Calculated properties

Crystal	System	Functional	Remark	Segregation energy from its most stable form, which pushes one Co off its site into an interstice, in bulk CoSi2 (negative if bound) (most stable site) [eV]
interstitial C at the Σ9 (221)[1-10] symmetric tilt grain boundary in fluorite CoSi2	one solute atom per 1.27 nm²	RPBE	not checked against measurements; it's nearly two separate defects in one place	-0.58
N interstitial at the CoSi2(111)/3C-SiC(111) coincidence interface with both sides Si-terminated	area per solute 1.10 nm², supercell with 9:13 surface cells, rotation angle 13.9°, in-plane strains in SiC of 1.5% and 1.5%	RPBE	not checked against measurements; an idealized interface, with no sites tried inside the SiC	-1.82